[rev-vdW-DF2] the reaction SiClOCH3* → SiOCH3* + Cl* on Si-terminated TaSi2(10-12) (remark: not checked against measurements): Δ_rE for separately adsorbed species = -0.40 eV